Calculated properties

HISS predicts that a nanosheet of monoclinic MnPdO4 (C2/m) (1-layer) (remark: not the ground state) has a net magnetic moment μ of 0.5 μB per atom.